Calculated properties

CdHgZn<sub>3</sub>Se<sub>5</sub> (space group Imm2), +3% equibiaxial strain in (001), other strain components zero
functional: PBEsol+D3
hole eff. mass (directional harmonic avg.): 0.123 m0